Simulation summary

[PET-OMat-S (machine-learned potential)] Sr2SnS3 (space group C2/c): atomic volume = 27.4 A^3/atom
[MACE-MPA-0 (machine-learned potential)] hexagonal BaGaAl (space group P-6m2, hexagonal): atomic volume = 29.6 A^3/atom
[PET-MAD-S 1.6 (machine-learned potential)] orthorhombic PdZn5 (space group Cmmm, orthorhombic): atomic volume = 14.0 A^3/atom
[MACE-MPA-0 (machine-learned potential)] trigonal Nb10Ge7 (space group P-31m, trigonal): atomic volume = 16.9 A^3/atom